Computed values

rev-vdW-DF2 predicts that PbWS2Se2 [P2/m, No. 10] (under uniaxial strain of +1.6% in the [001] direction, other dimensions fixed) has a mean distance to the nearest neighbour of 2.533 Å, a shortest distance from W to its first shell of neighbours of 2.423 Å and a longest distance from W to its first shell of neighbours of 2.517 Å.
r2SCAN predicts that VTi3Si2Ge2 [Pm] (on the lattice of HfTi3Si2Ge2) has a mean distance to the nearest neighbour of 2.549 Å and a mean distance from the V site to its 7 nearest neighbours of 2.685 Å.
r2SCAN gives Ru3SiGe4 [P3m1, No. 156] (-2.25% (0001) biaxial strain, out-of-plane dimension fixed) a mean distance to the nearest neighbour of 2.394 Å, a shortest distance from Si to its first shell of neighbours of 2.363 Å and a longest distance from Si to its first shell of neighbours of 2.555 Å.
PBEsol predicts that Ba2Ti2Fe2As4O [I4/mmm, No. 139] (under +4.5% shear between [001] and [110]) has a mean distance to the nearest neighbour of 2.449 Å, a shortest distance from Fe to its first shell of neighbours of 2.294 Å and a longest distance from Fe to its first shell of neighbours of 2.306 Å.